* P4/nmm ZrSiSe(001) on R-3m BaTiF6(10-10): r2SCAN+rVV10 with HSE06 band edges (remark: this method failed a lab check: a barrier's change between two metals on one substrate) n-type Schottky barrier 0.719 eV, p-type Schottky barrier 5.92 eV
* P-4m2 AlGaAs2(001) [zincblende (100)] on Fm-3m SrO(100): r2SCAN+rVV10 with HSE06 band edges E<sub>v</sub>(AlGaAs<sub>2</sub>) - E<sub>v</sub>(SrO) 2.54 eV, E<sub>c</sub>(AlGaAs<sub>2</sub>) - E<sub>c</sub>(SrO) -0.481 eV
* MoO<sub>3</sub>(100) (Pnma)/LaCuO<sub>2</sub>(01-12) (R-3m) junction: r2SCAN+rVV10 interfacial work of separation 0.579 J/m2, shortest distance across the interface 2.53 angstrom, interfacial dipole energy 1.95 eV
* Sb<sub>2</sub>Te(0001) (P-3m1)/KLaO<sub>2</sub>(0001) (R-3m) junction: r2SCAN+rVV10 shortest distance across the interface 3.56 angstrom, interfacial dipole energy 2.45 eV
* Bi<sub>4</sub>Si<sub>3</sub>O<sub>12</sub>(110) (I-43d)/SiO<sub>2</sub>(100) (I-42d) junction: r2SCAN+rVV10 shortest distance across the interface 1.61 angstrom
* K on an InAs(100) substrate: r2SCAN with HSE06 band edges (remark: this method failed a lab check: a barrier's change between two contacts on one III–V crystal; this method failed a lab check: a barrier's change between two nitrides or other such compounds on Si or Ge) n-type Schottky barrier -0.647 eV, p-type Schottky barrier 0.896 eV
* LaH<sub>2</sub>(111) (Fm-3m)/KNdTe<sub>2</sub>(10-11) (R-3m) junction, coincidence cell 4: r2SCAN+rVV10 (remark: this method failed a lab check: work of separation) interfacial work of separation 0.595 J/m2
* SrSiO<sub>3</sub>(11-1) (C2/c)/CdAs<sub>2</sub>(110) (I4<sub>1</sub>22) junction: r2SCAN+rVV10 interfacial work of separation 0.557 J/m2, shortest distance across the interface 2.22 angstrom, interfacial dipole energy -0.652 eV